With LDA, we obtain for Ag<sub>2</sub>Cu<sub>2</sub>FP (space group P4mm, no. 99) (at 15 GPa) a change in volume of -14.81 %.

With PBE, we obtain for HgTiNSb (space group P3m1) (at 2 GPa) a change in volume of -6.011 %.